When the initial uptake of tricarbonyl(trimethylenemethane)ruthenium after the inhibitor benzotriazole (100 Pa; a full layer wherever it stays) on bare TiN(100) compared with a-Si3N4 terminated by 4.3 NH2 and 4.3 NH groups per nm² (precursor at 10 Pa) is calculated with transition-state theory on optB88-vdW//r²SCAN+rVV10 (no better than guessing on published processes) (remark: r2SCAN+rVV10 missed its lab check on sticking probabilities; first steps on ideal surfaces, not a film's selectivity; one patch of a glass that a learned potential made; the limits are for a further step that takes 1 s or no time; the slab has a lower form; this approach missed its lab check on selectivity; uptake on Si3N4 may be too low; uptake on TiN(100) is rough), the lower limit of log10 of the uptake rate on TiN(100) over that on Si3N4 (150 °C) is -44.3, the lower limit of log10 of the uptake rate on TiN(100) over that on Si3N4 (250 °C) is -36.2, the lower limit of log10 of the uptake rate on TiN(100) over that on Si3N4 (350 °C) is -30.7, the upper limit of log10 of the uptake rate on TiN(100) over that on Si3N4 (150 °C) is -38.5, the upper limit of log10 of the uptake rate on TiN(100) over that on Si3N4 (250 °C) is -29.4 and the upper limit of log10 of the uptake rate on TiN(100) over that on Si3N4 (350 °C) is -25.0.